DFT results

According to SevenNet-0 (machine-learned potential), OsMnSn$_4$ (I422) has a polycrystalline shear modulus in the Voigt-Reuss-Hill approximation of 9.34 GPa, a Young's modulus (Voigt–Reuss–Hill average) of 26.89 GPa, an elastic stiffness coefficient c$_{11}$ of 102.6 GPa, an elastic stiffness coefficient c$_{12}$ of 57.27 GPa, an elastic stiffness coefficient c$_{13}$ of 67.35 GPa and an elastic stiffness coefficient c$_{33}$ of 80.62 GPa.
According to PET-OMat-S (machine-learned potential), Sc$_6$BC (P2/c) (2 + 2 superlattice) has a polycrystalline shear modulus in the Voigt-Reuss-Hill approximation of 22.44 GPa, a Young's modulus (Voigt–Reuss–Hill average) of 59.47 GPa, a Poisson's ratio (Hill) of 0.325, a longitudinal sound speed in the polycrystalline material of 5.423 km/s, a transverse wave speed c$_T$ in a polycrystalline solid of 2.760 km/s and a Debye temperature from elastic constants of 335.8 K.
At the PET-OMat-S (machine-learned potential) level, BaCaCu2AsSb (Pmm2) (2 + 2 superlattice) shows a polycrystalline shear modulus in the Voigt-Reuss-Hill approximation of 30.27 GPa, a Young's modulus (Voigt–Reuss–Hill average) of 75.77 GPa, a Poisson's ratio (Hill) of 0.252, a longitudinal sound speed in the polycrystalline material of 4.061 km/s, a transverse wave speed c$_T$ in a polycrystalline solid of 2.339 km/s and a Debye temperature from elastic constants of 264.2 K.
According to MACE-MPA-0 (machine-learned potential), HfTiAg2 (P21/m) (2 + 2 superlattice) (remark: doubtful: it relaxed to a cell whose proportions differ from the given one's by over 8%) has a polycrystalline shear modulus in the Voigt-Reuss-Hill approximation of 27.06 GPa, a Young's modulus (Voigt–Reuss–Hill average) of 74.73 GPa, a Poisson's ratio (Hill) of 0.381, a longitudinal sound speed in the polycrystalline material of 3.804 km/s, a transverse wave speed c$_T$ in a polycrystalline solid of 1.668 km/s and a Debye temperature from elastic constants of 210.6 K.
According to MACE-MPA-0 (machine-learned potential), Ru$_4$SiGe (P2$_1$/c) (2 + 2 superlattice) has a polycrystalline shear modulus in the Voigt-Reuss-Hill approximation of 98.30 GPa, a Young's modulus (Voigt–Reuss–Hill average) of 265.1 GPa, a Poisson's ratio (Hill) of 0.349, a longitudinal sound speed in the polycrystalline material of 6.419 km/s, a transverse wave speed c$_T$ in a polycrystalline solid of 3.094 km/s and a Debye temperature from elastic constants of 433.7 K.
At the MACE-MPA-0 (machine-learned potential) level, NiPtAu$_2$Ag$_4$ (Pm) (1 + 1 superlattice) shows a polycrystalline shear modulus in the Voigt-Reuss-Hill approximation of 33.07 GPa, a Young's modulus (Voigt–Reuss–Hill average) of 90.47 GPa, a Poisson's ratio (Hill) of 0.368, a longitudinal sound speed in the polycrystalline material of 3.444 km/s, a transverse wave speed c$_T$ in a polycrystalline solid of 1.576 km/s and a Debye temperature from elastic constants of 206.4 K.
According to MACE-MPA-0 (machine-learned potential), CoSeS (Pmn2$_1$) has a polycrystalline shear modulus in the Voigt-Reuss-Hill approximation of 74.64 GPa, a Young's modulus (Voigt–Reuss–Hill average) of 186.8 GPa, a Poisson's ratio (Hill) of 0.251, a longitudinal sound speed in the polycrystalline material of 6.071 km/s, a transverse wave speed c$_T$ in a polycrystalline solid of 3.501 km/s and a Debye temperature from elastic constants of 464.7 K.
At the PET-OMat-S (machine-learned potential) level, Sc$_4$Ru$_2$LiCu (P4/nmm) (2 + 2 superlattice) shows a polycrystalline shear modulus in the Voigt-Reuss-Hill approximation of 38.57 GPa, a Young's modulus (Voigt–Reuss–Hill average) of 102.3 GPa, a Poisson's ratio (Hill) of 0.326, a longitudinal sound speed in the polycrystalline material of 5.223 km/s, a transverse wave speed c$_T$ in a polycrystalline solid of 2.653 km/s and a Debye temperature from elastic constants of 343.3 K.
At the MACE-MPA-0 (machine-learned potential) level, ScCoC$_2$ (Amm2) shows a polycrystalline shear modulus in the Voigt-Reuss-Hill approximation of 102.3 GPa, a Young's modulus (Voigt–Reuss–Hill average) of 258.7 GPa, a Poisson's ratio (Hill) of 0.264, a longitudinal sound speed in the polycrystalline material of 7.956 km/s, a transverse wave speed c$_T$ in a polycrystalline solid of 4.503 km/s and a Debye temperature from elastic constants of 680.3 K.
At the MACE-MPA-0 (machine-learned potential) level, AgCuCdSnS$_4$ (I-4) shows a polycrystalline shear modulus in the Voigt-Reuss-Hill approximation of 17.08 GPa, a Young's modulus (Voigt–Reuss–Hill average) of 46.23 GPa, an elastic stiffness coefficient c$_{11}$ of 63.30 GPa, an elastic stiffness coefficient c$_{12}$ of 43.70 GPa, an elastic stiffness coefficient c$_{13}$ of 47.87 GPa and an elastic stiffness coefficient c$_{33}$ of 70.16 GPa.
At the PET-OMAD-S (machine-learned potential) level, VWIr$_4$ (P2/m) (1 + 1 superlattice) shows a polycrystalline shear modulus in the Voigt-Reuss-Hill approximation of 132.5 GPa, a Young's modulus (Voigt–Reuss–Hill average) of 348.6 GPa, a Poisson's ratio (Hill) of 0.316, a longitudinal sound speed in the polycrystalline material of 4.988 km/s, a transverse wave speed c$_T$ in a polycrystalline solid of 2.589 km/s and a Debye temperature from elastic constants of 357.5 K.
According to SevenNet-l3i5 (machine-learned potential), Ge2HfZrO6 (Pc) (2 + 2 superlattice) has a polycrystalline shear modulus in the Voigt-Reuss-Hill approximation of 35.71 GPa, a Young's modulus (Voigt–Reuss–Hill average) of 96.07 GPa, a Poisson's ratio (Hill) of 0.345, a longitudinal sound speed in the polycrystalline material of 5.133 km/s, a transverse wave speed c$_T$ in a polycrystalline solid of 2.495 km/s and a Debye temperature from elastic constants of 340.0 K.
According to HSE12s, Fr$_2$ZnCdAs$_2$ (P-6m2) (1 + 1 superlattice) has a polycrystalline shear modulus in the Voigt-Reuss-Hill approximation of 16.72 GPa, a Young's modulus (Voigt–Reuss–Hill average) of 41.86 GPa, an elastic stiffness coefficient c$_{11}$ of 70.48 GPa, an elastic stiffness coefficient c$_{12}$ of 28.54 GPa, an elastic stiffness coefficient c$_{13}$ of 6.87 GPa and an elastic stiffness coefficient c$_{33}$ of 42.68 GPa.
According to PET-OMat-S (machine-learned potential), Sr$_2$MgGa$_7$ (P-4m2) has a polycrystalline shear modulus in the Voigt-Reuss-Hill approximation of 27.53 GPa, a Young's modulus (Voigt–Reuss–Hill average) of 68.39 GPa, an elastic stiffness coefficient c$_{11}$ of 73.85 GPa, an elastic stiffness coefficient c$_{12}$ of 32.03 GPa, an elastic stiffness coefficient c$_{13}$ of 24.03 GPa and an elastic stiffness coefficient c$_{33}$ of 90.25 GPa.
According to MACE-MPA-0 (machine-learned potential), V$_5$Cr (Cmmm) has a polycrystalline shear modulus in the Voigt-Reuss-Hill approximation of 50.07 GPa, a Young's modulus (Voigt–Reuss–Hill average) of 139.1 GPa, a Poisson's ratio (Hill) of 0.389, a longitudinal sound speed in the polycrystalline material of 6.467 km/s, a transverse wave speed c$_T$ in a polycrystalline solid of 2.761 km/s and a Debye temperature from elastic constants of 395.9 K.
According to PBEsol, CuInSeS (Pm) (2 + 2 superlattice) has a polycrystalline shear modulus in the Voigt-Reuss-Hill approximation of 24.29 GPa, a Young's modulus (Voigt–Reuss–Hill average) of 65.25 GPa, a Poisson's ratio (Hill) of 0.343, a longitudinal sound speed in the polycrystalline material of 4.350 km/s, a transverse wave speed c$_T$ in a polycrystalline solid of 2.126 km/s and a Debye temperature from elastic constants of 252.4 K.